First-principles data

SrLaFe2O6 [#225] | MS-PBEl (remark: doubtful: the cell and its end members may not have kept one structure) | mixing energy relative to SrFeO3 and LaFeO3 in the Pm-3m structure: -40.22 meV per atom